First-principles data

[PET-OMat-S (machine-learned potential)] Tl2ZnBr4 (P21): formation energy per atom = -1.04 eV/atom
[DFT-LDA] CdI2-type MnI2, at 8 GPa (remark: not the ground state): magnetic moment per atom = 1.65 Bohr magnetons per atom
[DFT (PBEsol)] GaVC2 (Cm), +3% biaxial strain in the (001) plane: a-axis lattice constant = 26.73 Å, cell parameter along the b axis = 3.377 Å, c-axis lattice parameter = 5.413 Å, ρ_calc = 4.929 g/cm³, mean NN distance = 1.913 Å, smallest first-neighbour distance of gallium = 2.013 Å
[PET-MAD-S 1.6 (machine-learned potential)] SbNbAs2F2 (P-6m2) (remark: doubtful: it includes the strain energy of another functional's geometry): formation energy per atom = -0.77 eV/atom